Calculated properties

AgAu3In4N4I4 in C2
functional: DFT (PBE)
mean distance from Ag to its 2 nearest neighbours: 2.181 Å
mean distance from Au to its 2 nearest neighbours: 2.102 Å